| formula | space group | case | functional | remark | specific surface energy [J/m²] |
|---|---|---|---|---|---|
| HfPd5In4 | P4/mmm | (101) surface, 9.7 Å film | PET-OMat-S (machine-learned potential) | - | 1.14 |
| tetragonal Rh₄TiZr₃ | P4/mmm, no. 123 | (110)-oriented surface, 6.6 Å film | HSE06 | doubtful: it includes the strain energy of another functional's geometry | 1.60 |
| rhombohedral CsLuTe₂ | R3̄m, no. 166 | (112̄0)-oriented surface, 6.6 Å film | PBEsol | - | 0.47 |
| rhombohedral F₆KP | R3̄, no. 148 | (112̄0)-oriented surface, 7.3 Å film | r²SCAN+D3(BJ)-ATM | - | 0.18 |
| In3GaP4 | I-42m | (100) surface, 5.8 Å film | HSE06 | - | 0.88 |
| tetragonal MoNb₂ | I4/mmm, no. 139 | (001)-oriented surface, 9.7 Å film | MS-B86bl | doubtful: it includes the strain energy of another functional's geometry | 2.70 |
| monoclinic Al₂V₅ | C2/m, no. 12 | (100)-oriented surface, 9.1 Å film | PBEsol | - | 2.55 |
| IrRhIn2 | Fm-3m | (110) surface, 4.5 Å film | PET-MAD-S 1.6 (machine-learned potential) | - | 1.37 |
| OsBiSe | P21/c | (010) surface, 16.0 Å film | SevenNet-l3i5 (machine-learned potential) | - | 0.70 |
| monoclinic Nb₁₀Ti | C2/m, no. 12 | (001)-oriented surface, 12.3 Å film | r2SCAN | - | 2.53 |
| tetragonal AuRhZr | I4mm, no. 107 | (110)-oriented surface, 12.1 Å film | HISS | doubtful: it includes the strain energy of another functional's geometry | 1.54 |
| monoclinic Ba₂CaIn₂Sb₄ | C2/m, no. 12 | (010)-oriented surface, 10.2 Å film | PBEsol | - | 0.60 |